Computed values

SnHgSe₂ in R3m was studied in HSE06+D3(BJ), where its calculated smallest valence-to-conduction band gap at the same k-point equals 0.763 eV.
InGaS₂Se in Cmc2₁ was studied in HSE06+D3, where its calculated smallest valence-to-conduction band gap at the same k-point equals 2.675 eV.